HSE06-D3(BJ)//r2SCAN+rVV10 run on clean Ge(001) 2×1, reaction AsH2C(CH3)3(g) → AsHC(CH3)3* + H* (dissociative adsorption; AsHC(CH3)3 goes to the Ge atom and H to the Sn atom) at the two atoms of one dimer (bare Ge and bare Sn), surface supercell of 2.56 nm² (remark: not checked against measurements) finished: adsorption energy before reaction (negative if bound) = -1.57 eV, reaction energy (from the separated reactants to the product) = -1.62 eV
DFT-r2SCAN run on a-GaZnO (Ga:Zn = 1:2), O atom (bonded to 2 Ga and 1 Zn; 2.67 Å from the defect) at interstitial H (charge -1; as a hydroxyl; nearest metals Zn at 2.4 Å, Zn at 2.4 Å, Zn at 2.7 Å, Zn at 2.9 Å and Ga at 3.3 Å) (remark: not checked against measurements; a learned potential made the glass; metals trap two of the electrons, and in HSE06 such forms are almost never as stable as charge +1; includes a lasting rearrangement of the glass; without the cell's charged background, about 0.2 eV higher per unit of positive charge; with the core hole its sign may differ) finished: initial-state O 1s binding-energy shift (relative to its element's mean in the defect-free film) = -0.10 eV, initial-state O 1s binding-energy shift (relative to the same atom without the defect) = -0.13 eV
r2SCAN+rVV10 run on a single Zr adatom on bare CoSi2(111), ending in a Si-Co-Si trilayer (remark: this method missed its lab check on metal adatoms) finished: adsorption energy from the free atom (negative if bound) = -7.626 eV
r2SCAN+rVV10//rev-vdW-DF2 run on reaction Cu(cyclo[CH2CH2CHCHCH2CHCHCH])(hfac)* → Cu(hfac)* + cyclo[CH2CH2CHCHCH2CHCHCH]* on Al/Cu-terminated η2-CuAl(001) (axes b < c < a), hfac: hexafluoroacetylacetonate (remark: the same calculation in rev-vdW-DF2 missed its lab check; close to its periodic image, so may depend on the cell's size; no saddle, and the path may rise further) finished: energy of the proposed path's top above the adsorbed reactant = 0.27 eV
r2SCAN+rVV10 on r2SCAN geometries run on nickel interstitial in amorphous SrTiO3, q = +1, E_F = E_g/2 above the VBM, average of the lowest-energy sites of all cells (remark: not checked against measurements; a learned potential made the glass) finished: solution energy (against bulk Ni) = 0.47 eV, solution energy (against a free Ni atom) = -4.37 eV
LDA on r2SCAN+rVV10 geometries run on wurtzite Al0.67Sc0.33N(0001) capacitor with short-circuited W(110) electrodes, 8 cation planes thick, ordered alloy with zigzag chains of the rarer cation, bcc W strained to fit the film, abrupt single-domain model, with 1 N added for each outermost cation at its top interface, polarized away from the top interface (remark: not checked against measurements; an electrode reconstructed) finished: shift of the top interface's electron barrier from the stoichiometric interface's = 1.24 eV
LAK on r2SCAN geometries run on a-InGaZnO4 cooled at a rate of 3 × 10¹² K/s, O atom (bonded to 2 In, 1 Ga and 1 Zn; 3.08 Å from the defect) at an O vacancy with one H 2.3 Å away (charge -1; as H on metal; the missing O was bonded to 2 In and 1 Ga; the metals nearest to the vacant site are Ga at 1.4 Å, In at 1.8 Å, In at 2.2 Å, Ga at 3.3 Å and Zn at 3.5 Å) (remark: such values missed their lab check; a learned potential made the glass; metals trap two of the electrons, and in HSE06 such forms are almost never as stable as charge +1) finished: quadrupole coupling C_Q of ¹⁷O = 2.48 MHz
HSEsol run on α-quartz SiO2 [P3221], C on O's site next to interstitial Na, in its lowest form at each charge (remark: the supercell may bias an open shell's anisotropy; not checked against measurements) finished: lowest principal value of the elastic dipole (positive if it expands the crystal) (charge 0) = 1.4 eV, middle principal value of the elastic dipole (positive if it expands the crystal) (charge 0) = 4.4 eV, highest principal value of the elastic dipole (positive if it expands the crystal) (charge 0) = 8.7 eV